* intact Si–O bond close to the interface between amorphous SiO2 and the amorphous InGaZnO4 beneath it (model 2), 2.1 Å into the amorphous SiO2 from interface 1, total charge 0, reaction: Si-O + HCl → Si-Cl + H-O: hybrid DFT (HSE06) (remark: one path at one site in one model; may include a change elsewhere in the stack; not checked against measurements) activation energy of the forward reaction 1.53 eV, backward barrier 0.37 eV, energy of the final state relative to the initial state 1.15 eV
* a Si dangling bond (backed by one Ge, one O and one Si) near the interface of HfO2/SiO2 on Si0.75Ge0.25(001) strained to Si, 0.6 Å into the Si0.75Ge0.25 from interface 1, the upper (001) face of Si0.75Ge0.25 against SiO2, total charge 0, reaction: Si-H → bare Si + H on a nearby anion: DFT (r2SCAN) (remark: one path at one site in one model; the same calculation in HSE06 missed its lab check) activation energy of the forward reaction 3.36 eV